Computed values

transition-state theory on rev-vdW-DF2//r2SCAN+rVV10 gives the reaction SiH3CH3(g) → SiH2CH3* + H* (dissociative adsorption) at the two atoms of one dimer (bare Si and bare Si) on clean Si(001)-2x1 with its in-plane lattice constant changed by −1.5% (surface supercell of 2.29 nm²) (remark: r2SCAN+rVV10 missed its lab check on barriers) a log10(k/s⁻¹) from the adsorbed state at 800 °C of 10.4 and a log10(k/s⁻¹) from the adsorbed state at 1000 °C of 10.7.